Simulation summary

Cu2SiSe3 (Cmc21) by r²SCAN+D4 → hole mass (harmonic mean over directions) 0.688 m_e
trigonal tungsten hemicarbide (W₂C) (P3̄1m, #162), (112̄0) facet, 10.4 Å film by r²SCAN+SOC → work function 3.86 eV [observed: W2C (phase not stated): work function = 3.8 eV]
monoclinic Sn₃PtS₅Se₃ (Pm, #6), N atom occupying a S lattice site (N_S) (site 1 of 5), 1 in 10 by rVV10 → substitution energy 2.92 eV
monoclinic Sr₅S₄Se (C2/m, #12) by LDA → hole mass (harmonic mean over directions) 0.470 m_e
monoclinic Ru₂Rh₃Pt₄ (C2/m, #12), (001) facet, 11.6 Å film by r2SCAN → surface energy 2.06 J/m²
tetragonal B₃N₂P (I4̄m2, #119) by r²SCAN+D3(BJ)-ATM → volume 7.6 Å³ per atom
Sr2GeNAs (P21/m), (010) surface, 5.9 Å film by r2SCAN → surface energy 0.56 J/m²
orthorhombic Sr₂Ca₂SiGe (Imma, #74) by LDA (remark: doubtful: the gap is so narrow that the bands may be inverted) → mean electron effective mass 0.32 electron masses
Ag2HgGeSeTe3 (Cm), (010) surface, 13.3 Å film by HSE06 → ionization potential 5.86 eV
orthorhombic Nb₂MnFe₂Al (Cmcm, #63) by PET-OMat-S (machine-learned potential) → bulk modulus 180 GPa
Ca2SnO4 (Imma), Ga substituting for Sn, 1 in 4 by HSE06 (remark: doubtful: it includes the strain energy of another functional's geometry) → substitution energy 2.79 eV
rhombohedral HoTlSe₂ (R3̄m, #166), (112̄0) facet, 4.1 Å film by PBEsol → mean distance to the nearest neighbour 2.789 Å, distance between the film's outermost nuclei 2.133 Å, shortest distance between two atoms 2.698 Å
tetragonal zinc titanium nitride (ZnTiN₂) (I4̄2d, #122), neutral Ti-site vacancy (V_Ti), 40-atom cell, from the pure elements by HSE06 (remark: doubtful: it includes the strain energy of another functional's geometry) → formation energy 11.86 eV
HfZrCN (I-4m2), neutral Hf-on-Zr antisite (next to 4 C and 2 N), 32-atom cell, from the pure elements by r²SCAN+SOC (remark: doubtful: it includes the strain energy of another functional's geometry) → formation energy -0.10 eV
tetragonal Ba₂MgAg₃Zn₄ (P4̄m2, #115), neutral Ag self-interstitial (Agᵢ), 30-atom cell by MGGAC → density of states within about 0.4 eV of the Fermi level 0.536 states/eV per atom
cubic Sc₂IrAl (Fm3̄m, #225), neutral Sc-site vacancy (V_Sc), 32-atom cell by PBEsol → density of states within about 0.4 eV of the Fermi level 0.549 states/eV per atom
trigonal Ga₉TeSe₅S₃ (P31m, #157), close pair by B1WC (remark: doubtful: it includes the strain energy of another functional's geometry) → interaction energy of the pair (negative for attraction) 0.094 eV
trigonal CsVS₂O₈ (P3̄, #147), neutral O-site vacancy (v_O) (2-fold site), 36-atom cell, from the pure elements by PBEsol → formation energy 2.93 eV
rhombohedral RhAl₃S₆ (R3̄, #148) by rev-vdW-DF2 → hole mass (harmonic mean over directions) 2.300 m_e
Mg3PdAl3Ge2 (P-62m) by HSE06 → density of states within about 0.2 eV of the Fermi level 0.162 states/eV per atom
pyrochlore Tl₂Pt₂O₇, Ga atom occupying a Tl lattice site (Ga_Tl), 1 in 8 by HSE06 → calculated widest gap near the Fermi level 1.997 eV, calculated gap between filled and empty levels 1.997 eV
trigonal Cd₃Zn₃S₂Se₄ (P3m1, #156), neutral S-site vacancy (V_S) (next to 4 Cd), 48-atom cell, from the pure elements by SCAN+rVV10 (remark: doubtful: it includes the strain energy of another functional's geometry) → formation energy 3.17 eV
tetragonal AgHg₂BSe₄ (I4̄, #82), Au atom occupying an Ag lattice site (Au_Ag), 1 in 4 by HSE06 → calculated widest gap near the Fermi level 0.445 eV, calculated gap between filled and empty levels 0.445 eV
RuCo3NiAg3 (P1) by r2SCAN (remark: doubtful) → energy of mixing from RuCo4Ag3 and RuNi4Ag3 in the Cm structure 1.714 meV/atom